Computed values

Q: What does r2SCAN+rVV10 give for C2H5BrN6PbS [P21/c]?
A: The hole effective mass along [010] is 2.6 m0, the effective mass of holes at 20° to the ab-plane normal is 10 m0 and the effective mass of holes in a direction inclined at 11° to [10−1] is 28 m0.

Q: What does r2SCAN give for PrTa3O9 [P21/m]?
A: The hole effective mass along [010] is 2.8 m0, the effective mass of holes in a direction inclined at 3° to [101] is 3.4 m0 and the effective mass of holes in a direction inclined at 26° to [10−1] is 23 m0.

Task: estimate the r2SCAN result for RbIn(CO3)2 [R-3].
Answer: hole effective mass in the ab plane 4.3 m0 and hole effective mass along c 45 m0

Task: estimate the r2SCAN result for Na2Zn3(SeO3)4 [C2/c].
Answer: m_h* (6° from a) 2.1 m0, hole effective mass along [010] 5.1 m0 and effective mass of holes at 6° to the ab-plane normal 11 m0

Task: estimate the r2SCAN result for Li2ScCl5 [Cmcm].
Answer: hole effective mass along c 1.1 m0, hole effective mass along [010] 2.1 m0 and a-axis hole mass m_h,a 10 m0

Q: What does r2SCAN+rVV10 give for Ag2CdGeTeSe3 [Cm]?
A: The hole effective mass along [010] is 0.19 m0, the effective mass of holes at 9° to the ab-plane normal is 0.90 m0 and the m_h* (9° from a) is 6.5 m0.

Q: What does r2SCAN+U give for Zn2NiAsO6 [C2/c]?
A: The effective mass of holes in a direction inclined at 6° to [101] is 3.5 m0, the effective mass of holes in a direction inclined at 27° to [10−1] is 18 m0 and the hole effective mass along [010] is 48 m0.

Task: estimate the r2SCAN+rVV10 result for C5H6AgClN4O6 [P-1].
Answer: m_h* (3° from a) 8.0 m0

Q: What does r2SCAN+rVV10 give for CsH4I3 [C2/m]?
A: The effective mass of holes in a direction inclined at 17° to [101] is 0.70 m0, the hole effective mass along [010] is 1.5 m0 and the effective mass of holes at 24° to the c-axis is 11 m0.

Task: estimate the r2SCAN+U result for Ca2CrRuO6 [P21/c].
Answer: effective mass of holes at 13° to the c-axis 3.8 m0, hole effective mass along [010] 4.2 m0 and m* of holes at 13° from the normal to (100) 5.2 m0

Q: What does r2SCAN+rVV10 give for RbTlGeSe2S [C2/m]?
A: The hole effective mass along [010] is 0.51 m0, the m_h* (4° from a) is 1.7 m0 and the effective mass of holes at 4° to the ab-plane normal is 5.7 m0.

Q: What does r2SCAN+U give for MgNiCoF6 [P-31c]?
A: The hole effective mass in the ab plane is 22 m0 and the hole effective mass along c is 34 m0.

Q: What does r2SCAN+U give for Tutton salt Rb2Mn(SeO4)2·6H2O?
A: The m_h* (4° from a) is 24 m0.

Q: What does r2SCAN give for lithium tantalate [R3m]?
A: The hole effective mass in the ab plane is 1.6 m0 and the hole effective mass along c is 3.0 m0.

Q: What does r2SCAN+rVV10 give for C5H12F5N2P [Cc]?
A: The hole effective mass along [010] is 5.4 m0, the effective mass of holes in a direction inclined at 18° to [101] is 6.8 m0 and the effective mass of holes in a direction inclined at 12° to [10−1] is 13 m0.

Task: estimate the r2SCAN result for KLi4AlO4 [P21/c].
Answer: effective mass of holes at 8° to the ab-plane normal 3.9 m0 and m_h* (8° from a) 5.5 m0